First-principles data

Q: What does PBEsol on r2SCAN geometries give for Re_Zr substitutional defect in amorphous ZrB₂ (unweighted average over sites) (remark: not checked against measurements; a learned potential made the glass; the electronic state varies in some hops; sites were chosen for an easy hop of the host's atom)?
A: The migration energy for exchange with a neighbouring Zr vacancy is 2.54 eV and the activation energy offset from zirconium self-diffusion by vacancy hopping (migration energy difference minus vacancy binding energy) is 0.99 eV.